reactant complex of the gas-phase abstraction Ni(tmeda)Cl2 + CH3 → Ni(CH3N(CH3)CH2CHN(CH3)CH3)Cl2 + CH4, doublet; tmeda: tetramethylethylenediamine
functional: ωB97M-V//ωB97X-D3(BJ)
remark: not checked against measurements; spin-contaminated
enthalpy at 298 K relative to the separated reactants: 22.9 kJ/mol

intermediate of the gas-phase ligand exchange TiCl4 + Al(N(CH3)2)3 → Ti(N(CH3)2)Cl3 + Al(N(CH3)2)2Cl, S = 0, new bonds formed and old bonds not yet broken
functional: r2SCAN-D4//ωB97X-D3(BJ)
remark: not checked against measurements
enthalpy at 298 K relative to the separated reactants: -117.8 kJ/mol

reactant complex of the gas-phase ligand exchange Nb((CH3)3CN)(N(CH3)2)3 + AlH3 → NbH((CH3)3CN)(N(CH3)2)2 + AlH2(N(CH3)2), total electron spin 0
functional: r2SCAN-D4//ωB97X-D3(BJ)
remark: not checked against measurements
enthalpy at 298 K relative to the separated reactants: -166.2 kJ/mol

an intermediate of the gas-phase ligand exchange Zn(C2H5)2 + Al(CH3)3 → Zn(C2H5)(CH3) + Al(C2H5)(CH3)2, singlet, with both the old and the new bonds, off the path
functional: PBE0-D3(BJ)//ωB97X-D3(BJ)
remark: not checked against measurements
enthalpy at 298 K relative to the separated reactants: -54.4 kJ/mol

entrance-channel complex of the gas-phase Ni(CO)$_{3}$ + Si$_{2}$H$_{6}$ → Ni(SiH$_{3}$)$_{2}$(CO)$_{3}$ oxidative addition, total electron spin 0
functional: PW6B95-D3(BJ)//ωB97X-D3(BJ)
remark: not checked against measurements
enthalpy at 298 K relative to the separated reactants: -33.3 kJ/mol

reactant complex of the gas-phase reaction Ru(C2H5)Cp(CO)2 + SiF(OSiH3)3 → RuCpF(CO)2 + Si(OSiH3)3(CH2CH3), singlet; second reactant: a molecular model of a fluoride; surface modeled: silica
functional: ωB97M-V//ωB97X-D3(BJ)
remark: not checked against measurements
enthalpy at 298 K relative to the separated reactants: -24.3 kJ/mol

an intermediate of the gas-phase ligand exchange ScCl3 + Al(CH3)3 → Sc(CH3)Cl2 + Al(CH3)2Cl, singlet, with both the old and the new bonds
functional: PW6B95-D3(BJ)//ωB97X-D3(BJ)
remark: not checked against measurements
enthalpy at 298 K relative to the separated reactants: -143.5 kJ/mol

an intermediate of the gas-phase reaction HfI4 + HOSiH2OSiH2OH → Hf(OSiH2OSiH2OH)I3 + HI, singlet, whose only reacting bonds are the old Hf-I and the old H-O and the new Hf-O and the new H-O; path: proton relay through the neighboring OH; second reactant: a molecular model of a pair of neighbouring silanols; surface modeled: silica
functional: ωB97M-V//ωB97X-D3(BJ)
remark: not checked against measurements
enthalpy at 298 K relative to the separated reactants: -59.8 kJ/mol

reactant complex of the gas-phase oxidative addition Ru(CH3)Cp(CO) + NH3 → RuH(CH3)(NH2)Cp(CO), total electron spin 0
functional: PBE0-D3(BJ)//ωB97X-D3(BJ)
remark: not checked against measurements
enthalpy at 298 K relative to the separated reactants: -114.5 kJ/mol

intermediate of the gas-phase ligand exchange Pt(acac)2 + SiH2Cl2 → Pt(acac)Cl + SiH2ClOC(CH3)(CHC(CH3)(O)), singlet, with both the old and the new bonds; acac: acetylacetonate
functional: r2SCAN-D4//ωB97X-D3(BJ)
remark: not checked against measurements
enthalpy at 298 K relative to the separated reactants: 47.2 kJ/mol

reactant complex of the gas-phase oxidative addition Rh(hfac)(CO) + NH3 → RhH(hfac)(NH2)(CO), singlet; hfac: hexafluoroacetylacetonate
functional: r2SCAN-D4//ωB97X-D3(BJ)
remark: not checked against measurements
enthalpy at 298 K relative to the separated reactants: -187.8 kJ/mol

reactant complex of the gas-phase oxygen transfer RhCl(CO) + N2O → RhOCl(CO) + N2, total spin 1
functional: r2SCAN-D4//ωB97X-D3(BJ)
remark: not checked against measurements
enthalpy at 298 K relative to the separated reactants: -30.1 kJ/mol

product complex of the vapor-phase ligand redistribution B(CH$_{3}$)$_{3}$ + BH$_{3}$ → BH(CH$_{3}$)$_{2}$ + BH$_{2}$CH$_{3}$, total electron spin 0
functional: ωB97M-V//ωB97X-D3(BJ)
remark: not checked against measurements
enthalpy at 298 K relative to the separated reactants: -118.8 kJ/mol

reactant complex of the gas-phase reaction Hf(N(CH3)2)3Cp + C6H5OH → Hf(OC6H5)(N(CH3)2)3 + CpH, singlet; second reactant: a molecular model of a phenolic hydroxyl; surface modeled: an oxidised carbon mask, or a resist
functional: PBE0-D3(BJ)//ωB97X-D3(BJ)
remark: not checked against measurements
enthalpy at 298 K relative to the separated reactants: -43.9 kJ/mol

initial complex of BCl$_{3}$ with Al(C$_{2}$H$_{5}$)$_{3}$ on the gas-phase ligand-exchange pathway to BCl$_{2}$CH$_{2}$CH$_{3}$ + Al(C$_{2}$H$_{5}$)$_{2}$Cl, total electron spin 0
functional: PW6B95-D3(BJ)//ωB97X-D3(BJ)
remark: not checked against measurements
enthalpy at 298 K relative to the separated reactants: -23.9 kJ/mol

intermediate of the gas-phase oxidative addition Rh(MeCp) + Si2H6 → Rh(MeCp)(SiH3)2, triplet electronic state, with both the bonds the reaction breaks and those it forms
functional: PBE0-D3(BJ)//ωB97X-D3(BJ)
remark: not checked against measurements
enthalpy at 298 K relative to the separated reactants: -153.0 kJ/mol

the reactant complex of the gas-phase reaction Hf(CH3O)3Cp + SiH(OSiH3)3 → Hf(Si(OSiH3)3)(CH3O)2Cp + CH3OH, singlet; second reactant: a molecular model of a hydride; surface modeled: silica
functional: PW6B95-D3(BJ)//ωB97X-D3(BJ)
remark: not checked against measurements
enthalpy at 298 K relative to the separated reactants: -57.2 kJ/mol

the product complex of the gas-phase ligand exchange MoO2Br2 + Zn(C2H5)2 → MoO2(C2H5)Br + Zn(C2H5)Br, singlet
functional: PBE0-D3(BJ)//ωB97X-D3(BJ)
remark: not checked against measurements
enthalpy at 298 K relative to the separated reactants: -103.2 kJ/mol

prereactive complex for MoO$_{2}$Br$_{2}$(g) + SiH$_{3}$NHSiH$_{3}$(g) → MoO(N(SiH$_{3}$)$_{2}$)(OH)Br$_{2}$(g), singlet; second reactant: a molecular model of an imide bridge; surface modeled: silicon nitride
functional: PBE0-D3(BJ)//ωB97X-D3(BJ)
remark: not checked against measurements
enthalpy at 298 K relative to the separated reactants: -35.6 kJ/mol

the reactant complex of the gas-phase abstraction Cu(acac)2 + CH3 → Cu(CH3C(O)CHC(CH2)O)(acac) + CH4, triplet; acac: acetylacetonate
functional: r2SCAN-D4//ωB97X-D3(BJ)
remark: not checked against measurements
enthalpy at 298 K relative to the separated reactants: -22.9 kJ/mol

initial complex of MoCl$_{4}$ with SiH$_{2}$Cl$_{2}$ on the gas-phase ligand-exchange pathway to MoHCl$_{3}$ + SiHCl$_{3}$, total spin 1
functional: PBE0-D3(BJ)//ωB97X-D3(BJ)
remark: not checked against measurements
enthalpy at 298 K relative to the separated reactants: -15.6 kJ/mol

pre-reaction complex of the gas-phase protolysis AlF$_{3}$ + CH$_{3}$CH(CH$_{3}$)OH → Al(CH$_{3}$CH(CH$_{3}$)O)F$_{2}$ + HF, total electron spin 0
functional: PW6B95-D3(BJ)//ωB97X-D3(BJ)
remark: not checked against measurements
enthalpy at 298 K relative to the separated reactants: -153.8 kJ/mol

pre-reaction complex for the gas-phase abstraction reaction HfCl$_{4}$ + SiCl$_{3}$ → HfCl$_{3}$ + SiCl$_{4}$, spin multiplicity 2
functional: PW6B95-D3(BJ)//ωB97X-D3(BJ)
remark: not checked against measurements; strong spin-orbit coupling is left out
enthalpy at 298 K relative to the separated reactants: -26.7 kJ/mol

initial complex of AlF$_{3}$ with Al(CH$_{3}$)$_{3}$ on the gas-phase ligand-exchange pathway to Al(CH$_{3}$)F$_{2}$ + Al(CH$_{3}$)$_{2}$F, total electron spin 0
functional: PW6B95-D3(BJ)//ωB97X-D3(BJ)
remark: not checked against measurements
enthalpy at 298 K relative to the separated reactants: -67.5 kJ/mol

the product complex of the gas-phase silylation AlH(CH3)2 + Si2Cl6 → AlH(SiCl3)(CH3) + SiCl3CH3, singlet
functional: r2SCAN-D4//ωB97X-D3(BJ)
remark: not checked against measurements
enthalpy at 298 K relative to the separated reactants: -74.2 kJ/mol

reactant-complex minimum on the gas-phase potential energy surface for Si(CH$_{3}$)$_{3}$(OCH$_{3}$) + Si(OH)(CH$_{3}$)(OSiH$_{3}$)$_{2}$ → Si(CH$_{3}$)(OSiH$_{3}$)$_{2}$(OSi(CH$_{3}$)$_{3}$) + CH$_{3}$OH, singlet; second reactant: a molecular model of a silanol beside a methyl; surface modeled: a low-k organosilicate
functional: PW6B95-D3(BJ)//ωB97X-D3(BJ)
remark: not checked against measurements
enthalpy at 298 K relative to the separated reactants: -39.6 kJ/mol

the reactant complex of the gas-phase oxidative addition Co(CO)2(NO) + SiH2Cl2 → CoH(SiHCl2)(CO)2(NO), singlet
functional: PW6B95-D3(BJ)//ωB97X-D3(BJ)
remark: not checked against measurements; spin-contaminated
enthalpy at 298 K relative to the separated reactants: -40.9 kJ/mol

an intermediate of the gas-phase insertion TiBr4 + SiH2 → Ti(SiH2Br)Br3, singlet, with both the old and the new bonds, off the path
functional: PW6B95-D3(BJ)//ωB97X-D3(BJ)
remark: not checked against measurements
enthalpy at 298 K relative to the separated reactants: -133.9 kJ/mol

the reactant complex of the gas-phase ligand exchange ZnCl2 + Al(C2H5)3 → Zn(C2H5)Cl + Al(C2H5)2Cl, singlet
functional: PBE0-D3(BJ)//ωB97X-D3(BJ)
remark: not checked against measurements
enthalpy at 298 K relative to the separated reactants: -67.5 kJ/mol

reactant complex of the gas-phase oxidative addition Ru(CH3)Cp(CO) + HI → RuH(CH3)CpI(CO), total electron spin 0
functional: PW6B95-D3(BJ)//ωB97X-D3(BJ)
remark: not checked against measurements
enthalpy at 298 K relative to the separated reactants: -71.2 kJ/mol

reactant complex of the gas-phase abstraction WH2Cp2 + CH3 → WHCp2 + CH4, spin multiplicity 2
functional: PBE0-D3(BJ)//ωB97X-D3(BJ)
remark: not checked against measurements; strong spin-orbit coupling is left out
enthalpy at 298 K relative to the separated reactants: -6.5 kJ/mol

reactant complex of the gas-phase reaction HfCpCl3 + Si(NH2)(OSiH3)3 → Hf(NH2)Cl3 + Si(OSiH3)3(cyclo[CHCHCHCHCH]), singlet; second reactant: a molecular model of an amino group on oxide; surface modeled: silicon oxynitride
functional: PW6B95-D3(BJ)//ωB97X-D3(BJ)
remark: not checked against measurements
enthalpy at 298 K relative to the separated reactants: -65.9 kJ/mol